First-principles data

Crystal	Symmetry	Case	Theory	Remark	Result
Rb1 Te3 V1	C2221	on the lattice of CsVTe3	DFT (PBEsol)	doubtful	electronic density of states near the Fermi level (within about 0.2 eV) 0.288 states/eV per atom
Ta4SbC2As	P-6m2	-	SOGGA	-	electronic density of states near the Fermi level (within about 0.2 eV) 0.378 states/eV per atom
In1 Mg1 Pd1 Ru1	F-43m	-	MS2	-	electronic density of states near the Fermi level (within about 0.2 eV) 0.385 states/eV per atom; average Fermi velocity 6.246 10⁵ m/s
S2 Ti1	I41/amd	-	DFT (PBEsol)	-	electronic density of states near the Fermi level (within about 0.2 eV) 0.253 states/eV per atom
N2 V1 W2 Zr1	Amm2	-	r2SCAN meta-GGA	-	electronic density of states near the Fermi level (within about 0.2 eV) 0.553 states/eV per atom; ħω_p (directional average) 3.682 eV; (ρλ)_avg over directions 13.11 10⁻¹⁶ Ω m²
Co1 Ni1 Zn2	P4/mmm	-	HISS	-	electronic density of states near the Fermi level (within about 0.2 eV) 0.219 states/eV per atom; DOS spin polarization near EF -10.22 %; largest single-site spin moment (m_max) 1.885 μB
Bi2 Cd4 O1	I4/mmm	-	r2SCAN meta-GGA	-	electronic density of states near the Fermi level (within about 0.2 eV) 0.258 states/eV per atom
Ag1 F5 Rb1	C2/m	-	HSE06 hybrid DFT	doubtful: it relaxed to a cell whose proportions differ from the given one's by over 8%	electronic density of states near the Fermi level (within about 0.2 eV) 0.060 states/eV per atom
Ag3 Cu1 Hf1 Zn1	R3m	-	DFT (PBEsol)	-	electronic density of states near the Fermi level (within about 0.2 eV) 0.266 states/eV per atom
Ba1 Ge2 In4 Si1	P4/mmm	on the lattice of BaMg4Ge2Si	r2SCAN meta-GGA	-	electronic density of states near the Fermi level (within about 0.2 eV) 0.480 states/eV per atom
PbHg2SeTe2	P3m1	-	HSE06 hybrid DFT	-	electronic density of states near the Fermi level (within about 0.2 eV) 0.205 states/eV per atom
Mn3 Si1 V2	R-3m	-	PBEsol+SOC	-	electronic density of states near the Fermi level (within about 0.2 eV) 1.184 states/eV per atom; largest single-site spin moment (m_max) 1.146 μB; maximum magnitude of the site-projected orbital moment 0.001 μB
C1 Si7	Pm	-	r2SCAN meta-GGA	-	electronic density of states near the Fermi level (within about 0.2 eV) 0.052 states/eV per atom
Cu7 Si1	Fm-3m	-	r2SCAN+SOC	doubtful: the k-mesh, or the interpolation on it, may be too coarse	electronic density of states near the Fermi level (within about 0.2 eV) 0.254 states/eV per atom
Br1 Cd1 I2 K1	P4/mmm	-	LDA (VWN)	-	electronic density of states near the Fermi level (within about 0.2 eV) 0.183 states/eV per atom
Ag1 Ir1 Si2 Zn4	P-6m2	-	r2SCAN meta-GGA	-	electronic density of states near the Fermi level (within about 0.2 eV) 0.247 states/eV per atom
Pb1 Pt2 Sc1	Fm-3m	-	r2SCAN meta-GGA	-	electronic density of states near the Fermi level (within about 0.2 eV) 0.472 states/eV per atom; average Fermi velocity 7.270 10⁵ m/s
Hf2 Se3 Te1	P3m1	-2.25% uniaxial strain along [1-100]	SOGGA	-	electronic density of states near the Fermi level (within about 0.2 eV) 0.195 states/eV per atom
Ga1 Si1 Zr6	Pm-3	on the lattice of Nb6GaSi	r2SCAN meta-GGA	-	electronic density of states near the Fermi level (within about 0.2 eV) 1.151 states/eV per atom
TaWB	Cmcm	-	DFT (PBEsol)	-	electronic density of states near the Fermi level (within about 0.2 eV) 0.304 states/eV per atom; shear modulus (VRH average) 192.2 GPa; VRH Young's modulus 478.1 GPa; ħω_p (directional average) 4.671 eV; (ρλ)_avg over directions 14.72 10⁻¹⁶ Ω m²; Poisson's ratio νH in the Hill approximation 0.243
C2 Cr2 N1 Nb1	Amm2	-	optPBE-vdW	-	electronic density of states near the Fermi level (within about 0.2 eV) 0.320 states/eV per atom
WP2	Cmc21	-	DFT (PBEsol)	-	electronic density of states near the Fermi level (within about 0.2 eV) 0.181 states/eV per atom
MoV	Pm-3m	-	r2SCAN+rVV10	-	electronic density of states near the Fermi level (within about 0.2 eV) 0.669 states/eV per atom; average Fermi velocity 6.758 10⁵ m/s
C4 Nb2 V1 W1	Pmm2	-	DFT (PBEsol)	-	electronic density of states near the Fermi level (within about 0.2 eV) 0.778 states/eV per atom; shear modulus (VRH average) 141.0 GPa; VRH Young's modulus 367.8 GPa; Poisson's ratio νH in the Hill approximation 0.304; vL (polycrystal) 7.361 km s⁻¹; S-wave velocity of the polycrystalline material 3.905 km s⁻¹